Calculated properties

Within rev-vdW-DF2, the band of the rock of NH2 bonded to Si (2 modes per cell) at the reacting site before the step N-H* + SiMe3Cl → N-SiMe2Cl* + CH4 on NH$_{2}$/NH-terminated β-Si$_{3}$N$_{4}$(0001) (6.0 NH$_{2}$ nm⁻², 6.0 NH nm⁻²) (1.5 nm² per periodic cell) (remark: such values missed their lab check in r2SCAN+rVV10; less sure, as it couples to atoms that were held) is found to have a harmonic wavenumber (intensity-weighted mean) of 860 cm-1.
[Ru(C$_{2}$H$_{4}$NO$_{2}$)(H$_{2}$O)$_{4}$]²⁺ in aqueous solution (octahedral, doublet, ligand bound by 1 amine N and 1 carboxyl O; ligand, in any protonation state: glycinate) was studied in B3LYP-D4/C-PCM with no outer waters, where its bond length from Ru to the ligand's carboxyl O equals 1.966 Å, its bond length from Ru to the ligand's amine N equals 2.074 Å, its shortest bond length from Ru to water equals 2.046 Å and its longest bond length from Ru to water equals 2.142 Å.
Within r2SCAN-D4/SMD//B3LYP-D4 with no outer waters and a literature proton hydration energy, [Pd(C$_{3}$H$_{4}$N$_{2}$)(H$_{2}$O)$_{3}$]2+ = [Pd(C$_{3}$H$_{4}$N$_{2}$)(OH)(H$_{2}$O)$_{2}$]+ + H+ (aqueous) (ligand, in any protonation state: imidazole) (remark: the same calculation in ωB97M-V/SMD missed its lab check; the method's mean absolute error on like measurements is 4.0 log units) is found to have a pKa at 25 °C of -1.3.
The reaction H* + H* → H2(g) (recombinative desorption; both atoms leave one Si atom) with both atoms from the first of two neighbouring top atoms that aren't dimerised (SiH-H and SiH-H) on H-covered Ge(001)-2×1, with its top layer of Si (in-plane supercell area 2.56 nm²) was studied in ωB97M-V//r2SCAN+rVV10 with a CCSD(T) cluster correction (remark: not checked against measurements), where its reaction energy (to the separated products) equals 1.94 eV, its reaction energy (to the adsorbed products, before desorption) equals 1.86 eV and its desorption energy of the gaseous product equals 0.08 eV.
The reaction Ru(tmm)(CO)3 → Ru(tmm)(CO)2* + CO (Ru(tmm)(CO)3 = tricarbonyl(trimethylenemethane)ruthenium) at a full inhibitor layer of aniline (bound by aniline + OH* → C6H6N* + H2O; 3.8 per nm²), less one molecule per cell, on disordered RuO2 layer on Ru(0001), with 3.8 OH per nm² (a model of ruthenium's native oxide) (1.57 nm² cell, gas at 10 Pa) was studied in transition-state theory on r2SCAN+rVV10 (remark: not checked against measurements; from a constrained structure, not a true saddle; one patch of a glass that a learned potential made; the true top may be higher; with estimated vibrations), where its Arrhenius activation energy of the reaction from the adsorbed state (250 °C) equals 1.41 eV, its log10 of the prefactor of the reaction from the adsorbed state in s⁻¹ (250 °C) equals 12.4, its log10 of the rate constant of the reaction from the adsorbed state in s⁻¹ (250 °C) equals -1.1 and its log10 of the reaction probability per collision (250 °C) equals -10.9.
ZrO$_{2}$ (polar orthorhombic Pca2₁) doped with Al on 6.25% of the cation sublattice and charge-balanced by vacancies on 1.56% of O sites (epitaxially strained to the (001) plane of the polar phase at +3% biaxial strain, in its own lowest-energy orientation, single Zr$_{30}$Al$_{2}$O$_{63}$ SQS) was studied in r2SCAN+rVV10, where its effective coordination number of Al equals 5.0, its mean bond length of Al equals 1.906 Å, its effective coordination number of Zr equals 6.2, its mean bond length of Zr equals 2.140 Å, its effective coordination number of O equals 3.1 and its mean bond length of O equals 2.122 Å.
Within PBEsol (partly with r2SCAN force constants) + T-matrix and Boltzmann transport, substitutional Li on the Ga site in alpha-GaN (N$_{defect}$ = 1e20 cm^-3, charge state -2, free-carrier scattering omitted) (remark: the same calculation in r2SCAN missed its lab check on dopants that give free carriers; the defect's scattering is probably a little low) is found to have a lattice thermal conductivity at 300 K (perpendicular to c) of 127 W/(m K) and a lattice thermal conductivity at 300 K (along c) of 122 W/(m K).
Within r2SCAN meta-GGA, a suspended (110)-oriented film, 4.04 nm in thickness, of W (space group Im$\bar{3}$m) (18 monolayers) is found to have a relaxed interlayer spacing (layers 1 and 2 from the top) of 2.160 Å, a relaxed interlayer spacing (layers 2 and 3 from the top) of 2.252 Å and a relaxed interlayer spacing (layers 3 and 4 from the top) of 2.241 Å.
Within r2SCAN meta-GGA, an O atom (bonded to 3 In, 1 Ga and 1 Zn; 2.75 Å from the defect) at interstitial H (charge -1; as a hydroxyl; nearest metals Zn at 2.5 Å, Zn at 2.6 Å, In at 2.6 Å, In at 2.8 Å and Ga at 2.9 Å) in amorphous InGaZnO4 (remark: not checked against measurements; a learned potential made the glass; metals trap two of the electrons, and in HSE06 such forms are almost never as stable as charge +1; includes a lasting rearrangement of the glass; without the cell's charged background, about 0.2 eV higher per unit of positive charge; with the core hole its sign may differ) is found to have an initial-state O 1s binding-energy shift (relative to its element's mean in the defect-free film) of -0.40 eV and an initial-state O 1s binding-energy shift (relative to the same atom without the defect) of -0.49 eV.
CHF$_{3}$ on the bare p(2×2)-reconstructed Si(100) surface with buckled dimers (molecularly adsorbed at 0.85 per nm²) was studied in r2SCAN+rVV10, where its deformation energy of the surface equals 0.00 eV, its deformation energy of the adsorbate equals 0.00 eV, its interaction energy of the deformed adsorbate and surface equals -0.27 eV, its nonlocal dispersion term of the adsorption energy equals -0.14 eV, its zero-point energy change on adsorption equals 0.01 eV and its highest harmonic wavenumber of the adsorbate equals 3112 cm-1.
Within r2SCAN+rVV10, rock salt AlN with Hf on 8.33% of the cation sites and C on 8.33% of the anion sites (stress-free, one quasi-random Al44Hf4C4N44 cell) is found to have an effective coordination number of Al of 5.9, a mean bond length of Al of 2.042 Å, an effective coordination number of Hf of 6.0, a mean bond length of Hf of 2.154 Å, an effective coordination number of N of 5.9 and a mean bond length of N of 2.047 Å.
the gas-phase dissociative electron attachment e⁻ + CClI → CCl⁻ + I was studied in PBE0-D3(BJ)//ωB97X-D3(BJ) (remark: not checked against measurements), where its thermochemical threshold energy at 0 K equals 0.74 eV.
A Co atom (bonded to 5 C and Co; one of 2 alike) of gaseous dicobalt hexacarbonyl tert-butylacetylene (CCTBA) (isolated molecular species) was studied in r2SCAN on r2SCAN+rVV10 geometries, where its Bader charge of Co (ground state) equals 0.55 e and its Bader charge of Co (with the core hole, counting its charge) equals 0.39 e.
formation of the OH⁺ fragment ion via e⁻ + Ti(OH) → Ti + OH⁺ + 2e⁻ in the gas phase was studied in PBE0-D3(BJ)//ωB97X-D3(BJ) (remark: not checked against measurements; a ground state's spin is unsure), where its thermochemical threshold energy at 0 K equals 17.66 eV.
Within PBE0-D3(BJ), the gas-phase reaction ZrCp(NMe2)3 → Zr(NMe2)3 + Cp is found to have a shortest Zr-C distance to the leaving ligand in the reactant of 2.529 Å, a longest Zr-C distance to the leaving ligand in the reactant of 2.578 Å, a total Wiberg-Mayer bond order to the leaving ligand of 1.01, a Bader charge on the leaving ligand in the reactant of -0.57 e and an electronic dissociation energy to unrelaxed fragments of 467 kJ/mol.
Co adatom on free-standing 1H-MoSe$_{2}$ monolayer with a Mo monovacancy was studied in r2SCAN+rVV10 (remark: this method missed its lab check), where its binding energy (at its deepest site, against the free atom, positive if bound) equals 7.60 eV, its energy relative to bulk Co (at its deepest site) equals -2.70 eV and its energy relative to an adatom on the pristine sheet (at its deepest site) equals -5.60 eV.
Within optB88-vdW//r2SCAN+rVV10, the reaction N-H* + HfCp(NMe2)3 → N-Hf(C5H5)(NMe2)2* + HNMe2 (HfCp(NMe2)3 = (cyclopentadienyl)tris(dimethylamido)hafnium) on AlN(0001) with 0.75 ML NH$_{2}$ + 0.25 ML NH$_{3}$ on the surface Al atoms (in-plane cell area 1.00 nm²) (remark: r2SCAN+rVV10 missed its lab check on barriers; the polar slab has an unscreened field; the product isn't quite the equation's) is found to have an activation barrier (from the adsorbed state) of 2.20 eV and a transition-state energy (relative to the separated reactants) of 1.21 eV.
The reaction O-Hf(NEtMe)3* + O3 → O-Hf(NEtMe)2(NMeCHMe-OOOH)* (oxidant's insertion; following O-H* + Hf(NEtMe)4 → O-Hf(NEtMe)3* + HNEtMe; the grafted Hf is bonded to one O and one OH of the surface) on α-cristobalite SiO2(101) with 4.9 single silanols per nm² (1.63 nm² cell) was studied in RPBE//r2SCAN+rVV10 (remark: not checked against measurements; an electron probably moves on adsorption; its electronic state is in doubt; the surface has already gained unpaired spins), where its adsorption energy before reaction (negative if bound) equals -0.65 eV.
CaNiGa2 (space group Cmcm) (r2SCAN structure, axes a < c < b) was studied in PBEsol + Boltzmann transport with a constant mean free path (remark: not checked against measurements), where its transverse orbital magnetoresistance Δρ/ρ (averaged over three axes, with field times mean free path at 100 T nm) equals 2.0 %, its transverse orbital magnetoresistance Δρ/ρ (averaged over three axes, with field times mean free path at 1000 T nm) equals 43 %, its longitudinal orbital magnetoresistance Δρ/ρ (averaged over three axes, with field times mean free path at 100 T nm) equals 0.52 % and its longitudinal orbital magnetoresistance Δρ/ρ (averaged over three axes, with field times mean free path at 1000 T nm) equals 12 %.
Ti substituted for Al at the (211) twin boundary of θ-phase CuAl$_{2}$ (replacing Al at the most open boundary site, coverage of one solute atom per 0.74 nm²) was studied in r2SCAN meta-GGA (remark: not checked against measurements), where its segregation energy from a substitutional site in bulk CuAl2 (negative if bound) equals 0.00 eV.
Substitutional Mn on the Ga site in β-Ga$_{2}$O$_{3}$ (most favourable atomic arrangement for each defect charge) was studied in r2SCAN meta-GGA (remark: the supercell may bias an open shell's anisotropy; not checked against measurements), where its slope of the formation energy with tensile biaxial strain in the (001) plane (charge +1, Fermi level at the valence band top) equals 57 meV/% and its slope of the formation energy with tensile strain under uniaxial stress along [100] (charge +1, Fermi level at the valence band top) equals 21 meV/%.
Within PBEsol + transition-state theory with r2SCAN vibrations, Al$_{3}$Ni (space group Pnma) (off-stoichiometric, +0.2 at.% Al) (remark: the same calculation in r2SCAN missed its lab check on diffusion in compounds; leaves out a mechanism that could be faster; a lower path may exist) is found to have a Arrhenius activation energy at 300 °C of the net-transport (not tracer) diffusivity of whole formula units (along b) of 2.27 eV, a log10 of the net-transport (not tracer) diffusivity of whole formula units in cm²/s at 100 °C (along b) of -32.7, a log10 of the net-transport (not tracer) diffusivity of whole formula units in cm²/s at 300 °C (along b) of -22.0 and a log10 of the net-transport (not tracer) diffusivity of whole formula units in cm²/s at 400 °C (along b) of -19.0.
Substitutional Pt on the Ga site in CuAu-ordered Ga$_{0.5}$Al$_{0.5}$As (ordered alloy) was studied in HSE06 hybrid DFT, where its highest stable charge equals 1 e and its lowest stable charge equals -2 e.
Within r2SCAN+rVV10, the reaction O-H* + RuCp2 → O-Ru(C5H5)* + CpH (first ligand exchange) on hydroxylated m-HfO$_{2}$($\bar{1}$11) (2.3 terminal OH nm⁻², 2.3 bridging OH nm⁻²) (in-plane supercell area 1.31 nm²) (remark: the reference surface relaxed to a lower form) is found to have a zero-point correction to the activation barrier (from the adsorbed state) of -0.06 eV, a zero-point correction to the transition-state energy (relative to the separated reactants) of -0.05 eV, a zero-point correction to the adsorption energy before reaction of 0.01 eV and a zero-point correction to the reaction energy (from the separated reactants to the separated products) of -0.07 eV.
Within PBE0-D3(BJ)//ωB97X-D3(BJ), the reaction TeCl(g) → Te(g) + Cl(g) (remark: not checked against measurements) is found to have a bond dissociation energy at 0 K of 2.72 eV.
the gas-phase reaction [LuI3]2 → 2 LuI3 was studied in a collision-limit estimate on ωB97M-V//PBE0-D3(BJ) (remark: not checked against measurements), where its log10 of an upper bound on the high-pressure rate constant in s⁻¹ (200 °C) equals -3.3, its log10 of an upper bound on the high-pressure rate constant in s⁻¹ (300 °C) equals 0.7 and its log10 of an upper bound on the high-pressure rate constant in s⁻¹ (400 °C) equals 3.5.
Within optB88-vdW//rev-vdW-DF2, iodine transfer from adsorbed Ta(NH)I to the N-terminated ε-TaN(10$\bar{1}$1) surface to form adsorbed Ta(NH) (remark: the same calculation in rev-vdW-DF2 missed its lab check) is found to have an activation barrier from the adsorbed reactant of 0.23 eV.
An O atom (neighbours Ga at 1.83 Å (which has 4 O), Ga at 1.89 Å (4 O), Zn at 2.01 Å (4 O)) in a-InGaZnO (In:Ga:Zn = 1:3:2) (melt-quench model no. 4, without defects) was studied in LAK ΔSCF on r2SCAN geometries (remark: not checked against measurements; a learned potential made the glass), where its core-level O 1s binding-energy shift (relative to its element's mean in the defect-free film) equals 0.15 eV.
Within r2SCAN ΔSCF on r2SCAN+rVV10 geometries, a C atom (bonded to 2 H, and to 2 Ru and Al of the surface) of intact adsorbed CH2 on bare RuAl(110) (coverage 1.00 per nm²) (remark: its lab check passed, but had no case like this) is found to have a core-level C 1s binding energy (from the Fermi level, calibrated to one measured line) of 283.09 eV.
Within PBE0-D3(BJ)//ωB97X-D3(BJ), the gas-phase dissociative electron attachment e⁻ + Ru(MeCp)(dmpd) → Ru(dmpd)⁻ + MeCp (dmpd: 2,4-dimethylpentadienyl) (remark: not checked against measurements) is found to have a thermochemical threshold energy at 0 K of 4.65 eV.
the reaction (CH3)2NNH2* → N(CH3)2* + NH2* on Ru(0001) was studied in harmonic transition-state theory on optB88-vdW//rev-vdW-DF2 (remark: the same calculation in rev-vdW-DF2 missed its lab check on barriers), where its log10 of the forward rate constant in s⁻¹ (200 °C) equals 10.8, its log10 of the forward rate constant in s⁻¹ (300 °C) equals 11.2, its log10 of the forward rate constant in s⁻¹ (400 °C) equals 11.5, its log10 of the backward rate constant in s⁻¹ (300 °C, per site at unit coverages) equals -2.6 and its log10 of the reaction probability per collision from the gas (300 °C) equals 0.0.
Within DFT-LDA, Sc-doped wurtzite AlN with Sc on 8.33% of cation sites (fully relaxed Al$_{44}$Sc$_{4}$N$_{48}$ supercell, one special quasi-random structure) (remark: the same calculation in r2SCAN+rVV10 missed its lab check) is found to have an electromechanical coupling kt² of 11.1 %.